Calculated properties

Ge(110) surface with its remaining dangling bonds terminated by H, reaction AsH2* + H* → AsH* + H2(g) (elimination from an adsorbed fragment; the group's H leaves with the other site's H) at two bonded surface atoms (Ge-AsH2 and Ge-H), 1.36 nm² cell by rev-vdW-DF2//r2SCAN+rVV10 (remark: not checked against measurements; the path's product lies well above the lowest) -> Ea,rev (from adsorbed products) -0.05 eV
O vacancy near the o-Hf0.5Zr0.5O2(100)/a-Al2O3 interface, 2.1 Å into the orthorhombic Hf0.5Zr0.5O2 from interface 1, total charge +1, reaction: H in the O vacancy → the vacancy + H on a nearby anion by HSE06 (remark: one path at one site in one model; the end is hardly a minimum; not checked against measurements) -> reverse barrier 0.03 eV, reaction energy, ΔE 2.90 eV
hydroxylated w-ZnO(0001), bridging OH 5.6 nm⁻², etch step *Zn + *OH + HF(g) + H2O(g) → *Zn-F + H2O(g) + H2O(g) (HF turning OH into H2O, with H2O as the proton's relay), 1.08 nm² cell by HSE06-D3(BJ)//r2SCAN+rVV10 (remark: not checked against measurements; a higher saddle may lie on the way; other bonds change too; the polar slab has an unscreened field; the saddle covers only a later part of the step; the saddle covers only part of the step) -> Ea,rev (from adsorbed products) 0.55 eV
AlN(10-10) with each topmost Al capped by one OH and each topmost N by one H, etch step *Al + *NH + HCl(g) + H2O(g) → *Al-Cl + *NH-H + H2O(g) (HCl splitting its H-Cl bond over Al and NH, with H2O as the proton's relay), 0.93 nm² cell by rev-vdW-DF2//r2SCAN+rVV10 (remark: not checked against measurements; a higher saddle may lie on the way; a lower path may exist; the saddle covers only a later part of the step; the saddle covers only part of the step; the surface is metastable, as it has a lower form) -> Ea,rev (from adsorbed products) 0.13 eV
β-Si3N4(0001) with surface group densities of 6.0 nm⁻² for OH and 6.0 nm⁻² for NH, etch step (*N)2(*NH)Si(OH) + HF(g) + NH3(g) → (*N)(*NH)SiF(OH) + *NH + NH3(g) (HF breaking the Si-N back bond (to *N), with NH3 as the proton's relay), 1.50 nm² cell by HSE06-D3(BJ)//r2SCAN+rVV10 with a ωB97M-V cluster correction (remark: r2SCAN+rVV10 missed its lab check on barriers; a higher saddle may lie on the way; the saddle covers only a later part of the step; the saddle covers only part of the step; the surface is metastable, as it has a lower form) -> Ea,rev (from adsorbed products) 0.49 eV
bare α-quartz SiO2(0001), closed by siloxane bridges, reaction WF6 → WF5* + F* (dissociative adsorption), 1.44 nm² cell by HSE06-D3(BJ)//r2SCAN+rVV10 (remark: r2SCAN+rVV10 missed its lab check on barriers; another bond may react more easily; may be largely strain) -> reverse barrier 0.19 eV
H-covered Si(110) with one adatom bound to each topmost Si, etch step (*Si)Si(OH)3 + H2O(g) + H2O(g) → *SiH + H2O(g) + Si(OH)4(g) (H2O breaking the last Si-Si back bond, with a second H2O as the proton's relay; once the site has reacted with 2 H2O), 1.25 nm² cell by HSE06-D3(BJ)//r2SCAN+rVV10 with a ωB97M-V cluster correction (remark: r2SCAN+rVV10 missed its lab check on barriers; a lower path may exist; in some methods the barrier is that of a needless saddle; may include the relief of strain in an etched pit; the relay never takes the proton) -> backward barrier from a reaction intermediate 3.67 eV
Cl-covered monoclinic HfO2(-111), 9.2 Cl atoms/nm², ligand transfer Cl* + CF3COOH → CF3COO* + HCl, which hands CF3COO to a top Hf atom (originally bonded to 4 O and 3 Cl), 1.31 nm² cell by RPBE//r2SCAN+rVV10 (remark: r2SCAN+rVV10 missed its lab check on barriers; a far lower form of the product probably exists; a lower path may exist; includes the strain of a crowded layer) -> reverse activation barrier relative to the adsorbed products 0.77 eV
(2×1)-reconstructed Si0.5Ge0.5(100) surface with each dimer atom terminated by one fluorine atom, etch step (*Si)SiF3 + *Ge-F → *Si-*Ge + SiF4(g), where the two that stay were already bonded before the step (SiF4 leaving, with a neighbour's F; once the site has reacted with 2 F2), at the Si that starts bonded to F at 1.56, F at 1.58, F at 1.60 and Si at 2.33 Å, whose 2.33 Å bond breaks, 1.22 nm² cell by r2SCAN+rVV10 (remark: this method missed its lab check on barriers; may include the relief of strain in an etched pit; one random arrangement of the alloy) -> Ea,rev (from adsorbed products) 0.89 eV
regular Si-O bond near the interface of SiO2 on the polar faces of Al0.25Ga0.75N, 1.4 Å into the amorphous SiO2 from interface 2, the N face, (000-1), of Al0.25Ga0.75N against SiO2, total charge 0, reaction: Si-O + H2 → Si-H + H-O by HSE06 (remark: one path at one site in one model; the bonds that change differ from those named; the products have a lower arrangement; not checked against measurements) -> reverse barrier 1.25 eV
a Si dangling bond (backed by two O and one Si) near the interface of SiO2 on Si(110), 1.4 Å into the amorphous SiO2 from interface 1, total charge 0, reaction: among the atoms of Si• + H2S, a step that breaks S-H and forms Si-H by r2SCAN+rVV10 (remark: one path at one site in one model; a more direct path may be much lower; the products have a lower arrangement; not checked against measurements) -> reverse barrier 0.37 eV
non-defective O atom near the Si4O5N2/Si(001) interface, 0.6 Å into the Si from interface 2, total charge +1, reaction: H in a bond of the channel → H on the interface's O by r²SCAN (remark: one path at one site in one model; an end point may not be fully relaxed; not checked against measurements) -> reverse barrier 1.40 eV
regular O atom near the interface of SiO2 on Si0.75Ge0.25(001) strained to Si, 0.5 Å into the amorphous SiO2 from interface 1, total charge +1, reaction: H in a bond of the channel → H on the interface's O by HSE06 (remark: one path at one site in one model; not checked against measurements) -> reverse barrier 1.36 eV
4H-SiC(0001), with one H on each top Si atom, etch step (*C)Si(OH)3 + H2O(g) → *CH + Si(OH)4(g) (H2O breaking the last Si-C back bond; once the site has reacted with 2 H2O), 0.98 nm² cell by r2SCAN+rVV10 (remark: this method missed its lab check on barriers; may include the relief of strain in an etched pit; on the hexagonally stacked one of this polytype's two terraces) -> Ea,rev (from adsorbed products) 4.41 eV
clean rutile TiO2(110), reaction AlMe3 → AlMe2* + Me* (dissociative adsorption), 1.15 nm² cell by rev-vdW-DF2//r2SCAN+rVV10 (remark: r2SCAN+rVV10 missed its lab check on barriers; a barrierless path may exist; other bonds change too; sensitive to the slab's thickness) -> reverse barrier 0.31 eV
bare GaP(110), etch step *PH2 + *PH → *P + PH3(g) (PH3 forming from PH2 and a neighbouring PH; once the site has reacted with 3 HBr), 1.25 nm² cell by r2SCAN+rVV10 (remark: not checked against measurements; the initial surface may have a lower form; the product's form varies between like surfaces) -> Ea,rev (from adsorbed products) 0.85 eV
amorphous Si2N2O terminated with 1.7 NH2, 3.4 OH and 3.4 NH groups per nm², etch step (*NH)2(*O)Si(OH) + HF(g) + HF(g) → (*NH)2(*O)SiF + HF(g) + H2O(g) (HF replacing OH, with a second HF as the proton's relay), at the Si that starts bonded to O at 1.62, O at 1.66, N at 1.70 and N at 1.73 Å, whose 1.62 Å bond breaks, 1.18 nm² cell by HSE06-D3(BJ)//r2SCAN+rVV10 (remark: r2SCAN+rVV10 missed its lab check on barriers; a higher saddle may lie on the way; its edge-sharing tetrahedra may be unusually reactive; one patch of a glass that a learned potential made; one site of one small amorphous model; the saddle covers only a later part of the step; the saddle covers only part of the step; the surface is metastable, as it has a lower form) -> Ea,rev (from adsorbed products) 1.00 eV
a Ge dangling bond (backed by two Si and one Ge) near the interface of SiO2 on relaxed Si0.5Ge0.5(001), 1.4 Å into the Si0.5Ge0.5 from interface 1, total charge +1, reaction: Ge-H + H on an anion → bare Ge + H2 by HISS (remark: one path at one site in one model; the same calculation in HSE06 missed its lab check) -> reverse barrier 0.42 eV